cubic ScCr2Ga (space group Fm-3m, #225) | HSE06+D3 | calculated band gap 1.13 eV
hexagonal HgInSb (space group P6_3/mmc, #194) | r2SCAN+rVV10 | volume 27.3 Å³/atom